rev-vdW-DF2//r²SCAN+rVV10 gives BrF3 on the (101) face of low-cristobalite SiO2 bearing 4.9 single silanol groups per nm² (associative (non-dissociative) adsorption at 0.61 nm⁻²) (remark: the same calculation in r2SCAN+rVV10 missed its lab check) an electronic adsorption energy ΔE_ads, exothermic negative of -0.86 eV. rev-vdW-DF2 gives Zr(NMe2)4 adsorbed on Ru(0001), with a quarter layer of O in hcp hollows (2×2) (coverage 0.99 per nm², intact) (remark: not checked against measurements) an electronic adsorption energy ΔE_ads, exothermic negative of -2.78 eV. HSE06-D3//r²SCAN+rVV10 predicts that BuSH adsorbed on a free monolayer of MoS2 (associative (non-dissociative) adsorption at 0.72 nm⁻²) (remark: not checked against measurements) has an electronic adsorption energy ΔE_ads, exothermic negative of -0.68 eV. ωB97M-V//r²SCAN+rVV10 gives MeOH adsorbed on bare anatase TiO2(101) (associative (non-dissociative) adsorption at 0.86 nm⁻²) an electronic adsorption energy ΔE_ads, exothermic negative of -1.17 eV. HSE06-D3//r²SCAN+rVV10 predicts that trisilylamine adsorbed on fluorinated monoclinic ZrO2(-111), with 18.0 F per nm² (associative (non-dissociative) adsorption at 0.75 nm⁻²) (remark: not checked against measurements; the surface is metastable, as it has a lower form; a bond of the surface opens) has an electronic adsorption energy ΔE_ads, exothermic negative of -0.89 eV. HSE06-D3//r²SCAN+rVV10 predicts that CO2 bound to hydroxylated monoclinic HfO2(-111), areal OH densities: terminal 2.3/nm², bridging 2.3/nm² (associative (non-dissociative) adsorption at 0.76 nm⁻²) (remark: not checked against measurements; at best metastable, as a reacted form is lower in r2SCAN+rVV10) has an electronic adsorption energy ΔE_ads, exothermic negative of -1.05 eV. ωB97M-V//r²SCAN+rVV10 predicts that SnCl4 on fluorinated α-Al2O3(0001), bridging F density 15.3 × 10¹⁴ cm⁻² (associative (non-dissociative) adsorption at 0.73 nm⁻²) (remark: not checked against measurements) has an electronic adsorption energy ΔE_ads, exothermic negative of -0.39 eV. rev-vdW-DF2 predicts that CH3F on Si-terminated RhSi(011) (MnP prototype, axes b < a < c) (remark: this method missed its lab check) has an adsorbate binding energy (negative = attractive) of -0.30 eV and a formation energy taking CH4(g), HF(g) and H2(g) as reference states of 0.81 eV. ωB97M-V//r²SCAN+rVV10 gives hexafluoroacetylacetone (enol) adsorbed on amorphous Si3N4 with 4.3 NH2 and 4.3 NH per nm² (associative (non-dissociative) adsorption at 0.86 nm⁻²) (remark: not checked against measurements; one small patch, and a learned potential made the glass; the surface is metastable, as it has a lower form; at best metastable, as a reacted form is lower in r2SCAN+rVV10) an electronic adsorption energy ΔE_ads, exothermic negative of -0.83 eV. rev-vdW-DF2 gives the Al(CH3)2Cl adsorbate on Mo(111) (remark: this method missed its lab check) an adsorbate binding energy (negative = attractive) of -3.28 eV and a formation energy relative to Al(s), CH4(g), HCl(g) and H2(g) of -3.13 eV. rev-vdW-DF2 predicts that the H2O adsorbate on Ir(111) (remark: this method missed its lab check) has an adsorbate binding energy (negative = attractive) of -0.53 eV. RPBE//rev-vdW-DF2 gives cyclo[C(CH3)CH2CH2CH2CH] adsorbed on Si-terminated ZrSi2(021) (axes c < a < b) (remark: the same calculation in rev-vdW-DF2 missed its lab check) an adsorbate binding energy (negative = attractive) of 0.25 eV and a formation energy referenced to gas-phase CH4 and H2 of 6.22 eV. RPBE//rev-vdW-DF2 predicts that Al(C2H5)Cl2(ads) on Al3Ta(110) with Al termination (remark: the same calculation in rev-vdW-DF2 missed its lab check) has an adsorbate binding energy (negative = attractive) of -1.08 eV and a formation energy relative to Al(s), CH4(g), HCl(g) and H2(g) of -1.57 eV. rev-vdW-DF2//r²SCAN+rVV10 gives SiH2(NHtBu)2 adsorbed on Si(100)-(2×1), with one Cl on each dimer atom (associative (non-dissociative) adsorption at 0.42 nm⁻²) (remark: not checked against measurements) an electronic adsorption energy ΔE_ads, exothermic negative of -0.45 eV. rev-vdW-DF2 gives SiCl3OH(ads) on Mo3Si(110) with Si termination (remark: this method missed its lab check) an adsorbate binding energy (negative = attractive) of -0.58 eV and a ΔE_form (ref. H2O(g), SiH4(g), HCl(g), H2(g)) of -3.86 eV. HSE06-D3//r²SCAN+rVV10 gives N2O on fluorinated bixbyite In2O3(111) (10.1 F/nm²) (associative (non-dissociative) adsorption at 0.56 nm⁻²) (remark: not checked against measurements; one of several forms of this termination) an electronic adsorption energy ΔE_ads, exothermic negative of -0.45 eV. ωB97M-V//r²SCAN+rVV10 predicts that AlMe2(OiPr) adsorbed on Si0.5Ge0.5(100)-(2×1), with one Cl on each dimer atom (coverage 0.82 per nm², intact) (remark: not checked against measurements; one random arrangement of the alloy; counts from the monomer, though the vapour can be largely dimers; at best metastable, as a reacted form is lower in r2SCAN+rVV10) has an electronic adsorption energy ΔE_ads, exothermic negative of -0.55 eV. RPA+rSE@PBEsol//r²SCAN+rVV10 predicts that HfCl4 on bare beta-Ga2O3(010) (associative (non-dissociative) adsorption at 0.73 nm⁻²) (remark: not checked against measurements; the surface is metastable, as it has a lower form; at best metastable, as a reacted form is lower in r2SCAN+rVV10; a bond of the surface opens) has an electronic adsorption energy ΔE_ads, exothermic negative of -3.83 eV. optB88-vdW//rev-vdW-DF2 gives CH3CH(CH3)NCHCHNC(CH2)CH3 on Al/Co-terminated CoAl(110) (remark: the same calculation in rev-vdW-DF2 missed its lab check) an adsorbate binding energy (negative = attractive) of -3.77 eV and a formation energy taking CH4(g), NH3(g) and H2(g) as reference states of 5.71 eV. HSE06-D3//r²SCAN+rVV10 gives H2O on 4H-SiC(0001) terminated by one OH group per surface Si atom (associative (non-dissociative) adsorption at 1.02 nm⁻²) (remark: not checked against measurements; an idealized termination) an electronic adsorption energy ΔE_ads, exothermic negative of -0.44 eV. r²SCAN+rVV10//rev-vdW-DF2 predicts that H2 adsorbed on Rh(111) precovered with 7.9 H per nm² (1.01 nm² cell) (remark: the same calculation in rev-vdW-DF2 missed its lab check on clean surfaces; the slab's lower magnetic state isn't used) has an adsorbate binding energy (negative = attractive) of -0.57 eV. r²SCAN+rVV10//rev-vdW-DF2 gives surface-bound HI on PtSi (011) in the b < a < c axis setting, Si-terminated (remark: the same calculation in rev-vdW-DF2 missed its lab check; some starts fell apart, so it may be short-lived) an adsorbate binding energy (negative = attractive) of -0.31 eV. rev-vdW-DF2 gives SiI3N(C(CH3)(NCH(CH3)2))(CH(CH3)2) adsorbed on Ni/Si-terminated NiSi(111) (remark: this method missed its lab check; a lower, chelated state may have been missed) an adsorbate binding energy (negative = attractive) of -0.70 eV and an E_form relative to CH4, NH3, SiH4, HI and H2 gases of 3.38 eV. ωB97M-V//r²SCAN+rVV10 gives HCl on bare Ge(111)-(2×2) featuring adatoms and rest atoms (associative (non-dissociative) adsorption at 0.60 nm⁻²) (remark: the same calculation in r2SCAN+rVV10 missed its lab check) an electronic adsorption energy ΔE_ads, exothermic negative of -0.27 eV.